Computed values

Calculations on Ti2CaO4 [Cmcm] (+1.5% shear strain between [100] and [001]) with PBEsol+DMFT yield a computed band-gap energy of 0.00 eV.